{"compound": "monoclinic TeSe (100) surface", "space_group": "C2, #5", "system": "11.1 Å film", "method": "PBEsol", "E_surf [J/m^2]": 0.47}
{"compound": "monoclinic ordered Sc₀.₅In₀.₁₂₅Al₀.₃₇₅N", "space_group": "P2/m, #10", "method": "PET-OMAD-S (machine-learned potential)", "E_form [eV atom⁻¹]": -1.40}
{"compound": "orthorhombic ordered GaP₀.₈Sb₀.₂", "space_group": "Imm2, #44", "method": "MACE-MPA-0 (machine-learned potential)", "atomic volume [Å³/atom]": 22.4}
{"compound": "tetragonal barium zirconium hafnium oxide (Ba₃ZrHf₂O₉)", "space_group": "P4/mmm, #123", "system": "neutral Hf vacancy (VHf), 30-atom cell, from the pure elements", "method": "PBEsol", "ΔE_f [eV]": 16.99}
{"compound": "monoclinic niobium tin sulfide (NbSnS₄)", "space_group": "P2/m, #10", "system": "free-standing 2D crystal, 1 layer", "method": "PBE+D3(BJ)", "mean nearest-neighbour distance [angstrom]": 2.498, "geometric thickness (center to center of the outermost atoms) [angstrom]": 2.921, "cell parameter a [angstrom]": 3.498, "unit-cell edge length b [angstrom]": 6.436}
{"compound": "hexagonal Mg₄PBr₅ (101̄0) surface", "space_group": "P6̄2m, #189", "system": "6.8 Å film", "method": "r²SCAN+rVV10", "electron affinity (EA) [eV]": 2.87}
{"compound": "monoclinic ordered Sn₀.₂₅Ge₀.₅Si₀.₂₅O₂", "space_group": "C2/m, #12", "method": "PBE0", "calculated widest band gap in the vicinity of the Fermi level [eV]": 4.601, "calculated energy of the lowest unoccupied state relative to the highest occupied state [eV]": 4.601}
{"compound": "monoclinic ScSb₃SeTe₅", "space_group": "Cm, #8", "method": "PBE+D3(BJ)", "calculated minimum direct band gap [eV]": 0.467}
{"compound": "beta-lead monoxide", "system": "free-standing 2D crystal, 2 layers", "experimental value": "bulk PbO (massicot (β), Pbcm): band gap = 2.8 eV (approximate value)", "method": "HSE06+D3(BJ)", "calculated band gap [eV]": 3.36}
{"compound": "HfZrS4", "system": "sheet", "method": "PBEsol", "electron affinity (EA) [eV]": 5.28}
{"compound": "Co3Cu", "space_group": "Pm-3m", "method": "PBE", "cell parameter a [angstrom]": 3.550, "density [g/cm^3]": 8.921, "mean nearest-neighbour distance [angstrom]": 2.510, "shortest interatomic distance [angstrom]": 2.510}
{"compound": "tetragonal yttrium scandium indium nitride (YSc₂InN₄)", "space_group": "I4̄m2, #119", "system": "(100) surface plane, 11.6 Å film", "method": "PBEsol", "calculated band gap [eV]": 0.98}
{"compound": "rock-salt TiN", "space_group": "Fm-3m", "system": "neutral Ti vacancy, 32-atom cell", "method": "r²SCAN", "mean outward displacement of first-shell atoms from the defect site [angstrom]": 0.048, "maximum host-atom displacement [angstrom]": 0.064}
{"compound": "monoclinic bismuth vanadium selenide (BiVSe₄)", "space_group": "P2/m, #10", "system": "free-standing 2D crystal, 2 layers", "method": "PBE+D3(BJ)", "work function [eV]": 5.42}
{"compound": "MnP-type iridium monosilicide (001) surface", "space_group": "Pnma, #62", "system": "9.4 Å film", "method": "LDA", "mean density of states in a window of roughly ±0.2 eV centred on E_F [states/eV per atom]": 0.495}
{"compound": "rhombohedral Ag-Cu-Al compound Ag₂Cu₂Al (112̄0) surface", "space_group": "R3m, #160", "system": "8.4 Å film", "method": "PBEsol", "work function [eV]": 4.39}